Calculations on In₂VO₄(AsO₄) (space group Amm2) with r2SCAN+rVV10 yield an incompressibility of 86 GPa.
With r2SCAN+rVV10, we obtain for Zn₂AsCl (space group I-42d) an incompressibility of 45 GPa.
Calculations on CaNiSi (space group Pnma) with GGA-PBEsol yield an incompressibility of 91 GPa.
With r²SCAN, we obtain for Y₇HfB₁₆ (space group P6/mmm) an incompressibility of 176 GPa.